DFT results

crystal	space group	case	theory	result
C4H7N3O3	#14	-	r2SCAN+rVV10	mean Bader charge on carbon atoms 0.55 e; mean Bader charge on hydrogen atoms 0.20 e; mean Bader charge on oxygen atoms -0.58 e; mean Bader charge on nitrogen atoms -0.61 e
H-LaBO3	P21/m	-	r2SCAN	energy separation between the two highest valence bands 0.37 eV
AmMn3Ra4O12	#166	-	r2SCAN+U	conduction-band effective mass parallel to the ab plane 35 m₀
FeNiKF6	#149	-	r2SCAN+U	Curie-Weiss temperature θ_CW -6.2 K
C4H17N2O12P3Zn2	#7	-	r2SCAN+rVV10	44 component of the elastic stiffness tensor in Voigt notation 14.1 GPa; 55 component of the elastic stiffness tensor in Voigt notation 21.8 GPa; 66 component of the elastic stiffness tensor in Voigt notation 14.8 GPa; 15 component of the elastic stiffness tensor in Voigt notation 18.8 GPa; 25 component of the elastic stiffness tensor in Voigt notation 5.6 GPa; 35 component of the elastic stiffness tensor in Voigt notation 9.9 GPa
SnLi2TeO6	#34	Mössbauer signal from 119Sn nuclei	r2SCAN	tin isomer shift referenced to SnO2 or CaSnO3 0.11 mm/s; quadrupole splitting ΔE_Q of Sn 0.48 mm/s; principal EFG component V_zz at the Sn site -5.78 ×10²¹ V/m²; η of the EFG at Sn 0.16
elpasolite GdNaRb2F6	-	-	HSE06	calculated band gap 8.3 eV
RhAc2Cl	#166	-	r2SCAN+rVV10	D(E_F) 0.19 per eV per atom